isolated neutral F–As diatomic system, lowest electronic state found, relative to the separate atoms
functional: scalar-relativistic LDA
remark: not checked against measurements
interaction energy ΔE_int at 0.15 Å: 9922.1 eV
interaction energy ΔE_int at 0.2 Å: 5691.3 eV
interaction energy ΔE_int at 0.25 Å: 3645.2 eV
interaction energy ΔE_int at 0.3 Å: 2410.7 eV
interaction energy ΔE_int at 0.35 Å: 1629.5 eV
interaction energy ΔE_int at 0.4 Å: 1134.2 eV

isolated neutral Ca–Br diatomic system, lowest electronic state found, relative to the separate atoms
functional: scalar-relativistic LDA
remark: not checked against measurements
interaction energy ΔE_int at 0.6 Å: 713.6 eV
interaction energy ΔE_int at 0.7 Å: 441.1 eV
interaction energy ΔE_int at 0.8 Å: 286.6 eV
interaction energy ΔE_int at 0.9 Å: 188.9 eV
interaction energy ΔE_int at 1 Å: 124.0 eV
interaction energy ΔE_int at 1.1 Å: 82.15 eV